DFT results

Formula, Symmetry, Case, Functional, Lattice parameter a [Å], b-axis length [Å], c-axis length [Å], ρ_calc [g cm⁻³], Mean nearest-neighbour (NN) spacing [Å], Maximum first-shell Cd–neighbour separation r_max [Å]
H2CdGeO4, Pm, (001) plane strained biaxially by +1%, PBEsol, 4.623, 3.063, 5.110, 5.769, 1.403, 2.831